DFT results

Calculations on the cleavage of the Si–O bond in the Zr silicate model cluster Si(OH)3-OZr(OH)3 by aqueous H3PO4 (3 further explicit waters, etchant at 1 mol/L, associative path) with ωB97M-V/SMD//B3LYP-D4 (remark: this method missed its lab check; includes the metal's uptake of water; the metal may hold too few waters; forms with a further bridge, which can be much lower, were left out) yield a reactant complex (RC) electronic energy relative to infinitely separated reactants of -155.9 kJ mol⁻¹, an electronic energy of TS1 (Si–O bond formation) relative to the isolated reactants of -94.9 kJ mol⁻¹, an electronic energy ΔE of the addition intermediate referenced to the free reactants of -100.1 kJ mol⁻¹, an electronic energy ΔE of the second TS (rupture of the Si–O bond) measured from the separated reactants of -88.5 kJ mol⁻¹ and an electronic energy of the post-reactive complex measured from the reactants at infinite separation of -112.6 kJ mol⁻¹.

With r2SCAN+rVV10, we obtain for a free-standing (100) film of 6 cation layers cut from rutile (P42/mnm) TiO2 (2×2 cell, with 3 HCl taken up on each face per 54 Å² cell) (remark: not checked against measurements; sensitive to the arrangement of H) a relative change in interlayer spacing from the bulk value for cation layers 1 and 2 (layer 1 at the face with the higher vacuum level) of 0.6 %, a relative change in interlayer spacing from the bulk value for cation layers 2 and 3 (layer 1 at the face with the higher vacuum level) of 0.7 %, a relative change in interlayer spacing from the bulk value for cation layers 3 and 4 (layer 1 at the face with the higher vacuum level) of 0.2 %, a relative change in interlayer spacing from the bulk value for cation layers 4 and 5 (layer 1 at the face with the higher vacuum level) of 0.8 % and a relative change in interlayer spacing from the bulk value for cation layers 5 and 6 (layer 1 at the face with the higher vacuum level) of 0.5 %.